Crystal, Space group, Case, Method, Remark, Hole mass (harmonic mean over directions) [m_e]
Cd₃MgSn₂O₈, #6, -2% biaxial strain in the (100) plane, PW91, doubtful, 2.719
ZrPtS₂Se₂, #10, -, DFT-r2SCAN, -, 0.477
ScTaO₄, #115, on the lattice of VTaO4, DFT-PBEsol, -, 1.070
GeZrO₃, #87, -, DFT (LDA), -, 1.585